Computed values

Fe3CaSi4O12 [C2] by derived from the RPA on the spins' coupling (on r2SCAN+U's orbitals) (remark: too small to rank the orders) -> unsigned energy separation between parallel spin alignment and the most energetically favourable other spin arrangement (RPA) 0.9 meV per magnetic atom
MnBaF5 [P212121] by derived from the RPA on the spins' coupling (on r2SCAN+U's orbitals) (remark: too small to rank the orders) -> unsigned energy separation between parallel spin alignment and the most energetically favourable other spin arrangement (RPA) 0.6 meV per magnetic atom
CoZnSi2O6 [C2/c] by derived from the RPA on the spins' coupling (on r2SCAN+U's orbitals) (remark: too small to rank the orders) -> unsigned energy separation between parallel spin alignment and the most energetically favourable other spin arrangement (RPA) 1 meV per magnetic atom
Mn5O8 [C2/m] by derived from the RPA on the spins' coupling (on r2SCAN+U's orbitals) -> unsigned energy separation between parallel spin alignment and the most energetically favourable other spin arrangement (RPA) 30 meV per magnetic atom
Rb2MnH3P2O8F2 [P21] by derived from the RPA on the spins' coupling (on r2SCAN+U's orbitals) (remark: too small to rank the orders) -> unsigned energy separation between parallel spin alignment and the most energetically favourable other spin arrangement (RPA) 0.0 meV per magnetic atom
thortveitite-type Mn2P2O7 by derived from the RPA on the spins' coupling (on r2SCAN+U's orbitals) (remark: too small to rank the orders) -> unsigned energy separation between parallel spin alignment and the most energetically favourable other spin arrangement (RPA) 2 meV per magnetic atom